CuInGeSe4 [I-4] (-2% biaxial strain in the (001) plane) was studied in PBE+D3(BJ), where its energy relative to the unstrained cell equals 2.411 meV/atom and its mean in-plane stress, positive in tension equals -0.807 GPa.
In2Au3 [P-3m1, #164] (uniaxially strained by +0.5% along [11-20]) was studied in PET-OMat-S (machine-learned potential), where its energy relative to the unstrained cell equals -0.102 meV/atom and its uniaxial stress, positive in tension equals -0.296 GPa.
Within PET-MAD-S 1.6 (machine-learned potential), WTi2V2C5 [R3m] (+0.8% biaxial strain in the (0001) plane) is found to have an energy relative to the unstrained cell of 1.782 meV/atom and a mean in-plane stress, positive in tension of 3.680 GPa.
AlGaInP3 [Imm2, #44] ((001) biaxial strain, ε = -2%) was studied in PBE+D3(BJ), where its energy relative to the unstrained cell equals 6.581 meV/atom and its mean in-plane stress, positive in tension equals -2.467 GPa.
CuPt-ordered In2PAs [R3m, #160] ((0001) biaxial strain, ε = -1.5%) was studied in GGA-PBE, where its energy relative to the unstrained cell equals 5.249 meV/atom and its mean in-plane stress, positive in tension equals -1.858 GPa.
Within PET-OMat-S (machine-learned potential), AlIn2As3 [I-4m2, #119] ((110) biaxial strain, ε = -3.6%) is found to have an energy relative to the unstrained cell of 18.98 meV/atom and a mean in-plane stress, positive in tension of -3.180 GPa.
Within MEAM (force field), CoMn [P-6m2, #187] (uniaxially strained by -3% along [0001]) is found to have an energy relative to the unstrained cell of 6.193 meV/atom and a uniaxial stress, positive in tension of -5.742 GPa.
V3MoO6 [R3] (+1.2% uniaxial strain along [0001]) was studied in PET-OMat-S (machine-learned potential) (remark: doubtful: it relaxed to a cell whose proportions differ from the given one's by over 8%), where its energy relative to the unstrained cell equals 0.797 meV/atom and its uniaxial stress, positive in tension equals 1.951 GPa.
Within PBE+D3(BJ), GaIn3Se4 [P3m1, #156] ((0001) biaxial strain, ε = +2%) is found to have an energy relative to the unstrained cell of 5.214 meV/atom and a mean in-plane stress, positive in tension of 1.428 GPa.
antiperovskite InSc3N (+1% biaxial strain in (001), no Poisson relaxation) was studied in PET-OMat-S (machine-learned potential), where its energy relative to the unstrained cell equals 2.790 meV/atom and its mean in-plane stress, positive in tension equals 2.448 GPa.
Within GGA-PBE, AlGaP2 [P-4m2, #115] ((001) biaxial strain, ε = +0.5%) is found to have an energy relative to the unstrained cell of 0.376 meV/atom and a mean in-plane stress, positive in tension of 0.647 GPa.
hcp Al [P63/mmc, #194] (+1% biaxial strain in (0001), no Poisson relaxation) was studied in EAM (force field), where its energy relative to the unstrained cell equals 1.836 meV/atom and its mean in-plane stress, positive in tension equals 1.681 GPa.
InAgAsCl [P3m1, #156] ((0001) biaxial strain, ε = +1%) was studied in PET-MAD-S 1.6 (machine-learned potential), where its energy relative to the unstrained cell equals 1.322 meV/atom and its mean in-plane stress, positive in tension equals 0.753 GPa.
Within PET-MAD-S 1.6 (machine-learned potential), Li2TaNbO6 [C2] (+2% uniaxial strain along [001]) is found to have an energy relative to the unstrained cell of 1.552 meV/atom and a uniaxial stress, positive in tension of 2.053 GPa.
Within PET-OMat-S (machine-learned potential), Al3Ga3P2As4 [P3m1, #156] (+3.38% shear, axes [1-100] and [0001]) is found to have an energy relative to the unstrained cell of 2.729 meV/atom and a shear stress of 1.166 GPa.
WGa3In3O12 [R3, #146] ((0001) biaxial strain, ε = -2%) was studied in GGA-PBE, where its energy relative to the unstrained cell equals 5.265 meV/atom and its mean in-plane stress, positive in tension equals -3.442 GPa.